- HgSc2Se2Te2 (C2): HSE06 average Sc-site bond length (4 nearest neighbors) 2.683 Å